First-principles data

TiO2 glass, one triplet O2 molecule, most stable site in a single supercell, center 1.81 Å from the nearest unperturbed host atom, shortest guest–host distance d(O–O) = 2.44 Å / PBE0-D3(BJ) on r²SCAN+rVV10 geometries (remark: not checked against measurements; a learned potential made the glass; bonds of the glass change; the search can miss sites where the gas takes an electron or reacts) / E_sol (vs. free gas, < 0 if bound): 0.69 eV
gas-phase dissociation Hf(GeH3)(NMe2)3⁻ → Hf(NMe2)3 + GeH3⁻ / ωB97M-V//ωB97X-D3(BJ) (remark: not checked against measurements; the ion is at best metastable; a dipole-bound anion wouldn't show in this basis) / reaction energy for dissociation at 0 K: 1.34 eV
W_Zn near the a-Al2O3/a-InGaZn4O7 interface, 0.0 Å into the a-Al2O3 from interface 1 / r²SCAN (remark: one site in one model; shallow levels aren't counted) / most stable defect charge state with the Fermi energy at the amorphous InGaZn4O7 valence-band edge: 4 e / q(EF = E_CBM), a-InGaZn4O7: 3 e
amorphous Ga-Zn oxide (Ga:Zn = 1:1), Ga atom (bonded to 4 O at 1.83 to 1.89 Å) (the highest in coupling of 3 such), defect-free, quenched sample 7 / LAK on r²SCAN geometries (remark: such values missed their lab check; a learned potential made the glass) / ⁷¹Ga quadrupolar coupling constant C_Q: 31.3 MHz
amorphous multicomponent oxide with In, Ga and Zn cations in a mole ratio of 5:1:6, O atom (bonded to 1 In and 3 Zn; 3.45 Å from the defect) at an O vacancy holding one H (charge +1; as H on metal; the missing O was bonded to 3 In; nearest metals In at 2.1 Å, In at 2.3 Å, In at 2.5 Å, Zn at 3.4 Å and In at 3.5 Å) / r²SCAN (remark: such values missed their lab check; a learned potential made the glass) / C_Q(¹⁷O): -2.58 MHz / electric-field-gradient (EFG) asymmetry η: 0.62
splitting of surface-bound N2H4 into 2 surface-bound NH2 fragments on the (321) face of molybdenum already carrying 2.7 CH2CHCH2 per square nanometer, simulation cell of 1.11 nm² in the surface plane / r²SCAN+rVV10//rev-vdW-DF2 (remark: the same calculation in rev-vdW-DF2 missed its lab check on clean surfaces' barriers) / reverse barrier referenced to the products adsorbed separately: 3.67 eV / ΔETS relative to the clean surface (gas-phase reference for both): 0.55 eV
SnSSe (Se-Sn-S from the bottom) on PtSe2 bilayer in AbC AbC stacking, stacking written from the bottom layer up, anion sites capitalized, lattice mismatch fully accommodated by strain / LDA (remark: not checked against measurements) / d_int (distance between the layers' facing atomic planes): 2.635 Å / potential step ΔV (upper minus lower vacuum): -127.4 mV / interlayer shear mode frequency in the rigid-layer approximation: 23.0 cm^-1 / layer-breathing mode (LBM) frequency for rigid layers: 29.1 cm^-1
2×1-reconstructed Si0.5Ge0.5(100) surface, one F per dimer atom, etch step (*Ge)GeF3 + F(g) → *Ge• + GeF4(g) (F• breaking the last Ge-Ge back bond; once the site has reacted with 2 F2), lateral cell area of 1.22 nm² / rev-vdW-DF2//r²SCAN+rVV10 (remark: r2SCAN+rVV10 missed its lab check on barriers; no saddle was found; one random arrangement of the alloy; other bonds change too; semilocal DFT tends to lower or remove radicals' barriers) / highest overall barrier between any state and a later state, with the desorption step counted: 0.44 eV